DFT results

[DFT (LDA)] ScYAlN3 in P3m1: theoretical gap between filled and empty levels = 0.149 eV
[DFT (LDA)] In2AlAsSb2 in P3m1, neutral arsenic-on-indium antisite defect (next to 1 As and 3 Sb), under +2% of biaxial strain in the (0001) plane (on the ordered crystal's own axes), 24-atom cell: theoretical gap between filled and empty levels = 0.000 eV
[PBEsol+D3(BJ)] Sn2SSe3 in P3m1, bismuth at the sulfur position, 1 in 4: theoretical gap between filled and empty levels = 0.000 eV
[PW91] InB3P2Sb2 in R3m, magnesium at the indium position, 1 in 4: theoretical gap between filled and empty levels = 0.000 eV